Calculated properties

Formula  Space group  System  Theory  Remark  Result  measured
MgGeO2  Cm, #8  -  DFT-r2SCAN  -  directionally averaged hole effective mass (harmonic mean) 1.764 m_0  -
SbFeO3  P4mm  -  DFT-r2SCAN  -  average electron effective mass 1.88 m_0  -
Ta2NbW3  Cmmm, #65  -  DFT (LDA)  doubtful: it includes the strain energy of another functional's geometry  formation energy 0.0 eV atom⁻¹  -
MgPb2Zn3Se6  P31m  -  DFT-r2SCAN  -  average volume per atom 28 A^3/atom  -
sodium metaborate  P21/c, #14  -  DFT-r2SCAN  -  ρ 2.154 g/cm3; mean NN distance 1.582 Å; lattice parameter a 6.147 Å; unit-cell parameter b 4.471 Å; lattice parameter β (conventional cell) 108.1 °; average distance from the Na site to its 4 nearest neighbors 2.290 Å  NaBO2 (R-3c): density 2464 kg/m³ (298 K)
TaW  Cmmm, #65  ε_biax = -3.6% in the (100) plane  DFT-PBEsol  -  DOS within ~0.2 eV of EF 0.629 states/eV per atom; mean Fermi velocity ⟨vF⟩ 7.264 10⁵ m/s; ΔE vs. the undeformed cell 58.03 meV per atom; mean in-plane normal stress in the tension-positive convention -16.52 GPa  -
ZrHfO4  P-4m2, #115  at 12 gigapascals  DFT-r2SCAN  -  calculated energy band gap 4.8 eV  -
Y2InGaO6  P-6m2, #187  ε_biax = +1% in the (0001) plane  DFT-PBEsol  -  average volume per atom 13 A^3/atom  -
MgCdCuO3  Cmcm, #63  -  DFT-PBEsol  -  ρ 5.638 g/cm3; mean NN distance 2.007 Å; lattice parameter a 3.704 Å; unit-cell parameter b 18.33 Å; length of lattice vector c 4.307 Å; average distance from the Cu site to its 4 nearest neighbors 2.046 Å  -
SnSi7  Amm2  -  CHGNet 0.3.0 (machine-learned potential)  without LO-TO splitting  highest optical phonon frequency at Γ 373 1/cm  -
Cd2PCl  -  atomically thin sheet, uniaxially strained in-plane by +2.4%, normal to a shortest lattice vector, remaining dimensions unchanged  PBE+D3  doubtful  electron affinity χ 4.4 eV  -
Ta  I4/mmm  -  WC  -  DOS within ~0.4 eV of EF 1.190 states/eV per atom  -
In2GeSiO7  Cm  -2% biaxial strain in the (010) plane  DFT-PBEsol  -  lattice parameter a 6.458 Å; unit-cell parameter b 8.971 Å; length of lattice vector c 4.749 Å; ρ 5.458 g/cm3; mean NN distance 1.760 Å; smallest first-neighbour distance of oxygen 1.602 Å  -
zirconium(IV) telluride  -  atomically thin sheet  DFT-PBEsol  without LO-TO splitting  highest optical phonon frequency at Γ 217 1/cm  -
Ru4Rh2CoNiAl8  Cmmm, #65  -  DFT-PBEsol  -  lattice parameter a 5.898 Å; unit-cell parameter b 11.72 Å; length of lattice vector c 5.925 Å; ρ 7.650 g/cm3; mean NN distance 2.530 Å  -
BaSrFeBiSe6  F-43m, #216  at 1.5 gigapascals  MACE-MPA-0 (machine-learned potential)  -  average volume per atom 28 A^3/atom  -